Computed values

Within rev-vdW-DF2, SiCl3 adsorbed on Ru(0001) is found to have a shortest Cl–Ru bond length between adsorbate and surface of 2.52 Å, a shortest Si–Ru bond length between adsorbate and surface of 2.30 Å and a d_max(Cl-Si) within the adsorbate of 2.21 Å.